Calculated properties

Ca4Pt3Ag in R-3m / DFT (r2SCAN) / formation energy from the elements: -0.80 eV atom⁻¹
SrMg4 in I4/m / PET-OMAD-S (machine-learned potential) / formation energy from the elements: -0.01 eV atom⁻¹
Sc4PN3 in Pm-3m / PET-OMat-S (machine-learned potential) / formation energy from the elements: -1.51 eV atom⁻¹
NbRhPtCu in I-4m2 / DFT (r2SCAN) / formation energy from the elements: -0.55 eV atom⁻¹
InGa2Se3 in C2/m / rev-vdW-DF2 / formation energy from the elements: -0.50 eV atom⁻¹
Al4InGaP4As2 in Cm / DFT-LDA (remark: doubtful: it includes the strain energy of another functional's geometry) / formation energy from the elements: -0.46 eV atom⁻¹
FeCo4 in P-3m1 / hybrid DFT (HSE06) (remark: doubtful: it includes the strain energy of another functional's geometry) / formation energy from the elements: 0.05 eV atom⁻¹
Ta4C5 in I4/m / LAK (remark: doubtful: it includes the strain energy of another functional's geometry) / formation energy from the elements: -0.25 eV atom⁻¹
SrCaO4 in C2/m / DFT-LDA (remark: doubtful: it includes the strain energy of another functional's geometry) / formation energy from the elements: -2.31 eV atom⁻¹
U2N3 in P-3m1 / SevenNet-l3i5 (machine-learned potential) / formation energy from the elements: -1.43 eV atom⁻¹ [experiment: U2N3 (Ia-3): formation enthalpy -169 kcal/mol (298 K)]
KNa2P in Pmmn / r2SCAN+rVV10 / formation energy from the elements: -0.41 eV atom⁻¹
Cs2WBr6 in Fm-3m / AM05 / formation energy from the elements: -1.29 eV atom⁻¹ [experiment: formation enthalpy -1132 kJ/mol (single crystal, 298 K)]